{"formula": "Sc2HfTe4", "sg": "Cmmm", "xc": "WC", "density of states within about 0.2 eV of the Fermi level [states/eV per atom]": 0.612}
{"formula": "TiTa3Nb4", "sg": "P4/mmm, No. 123", "xc": "HISS", "density of states within about 0.2 eV of the Fermi level [states/eV per atom]": 1.234}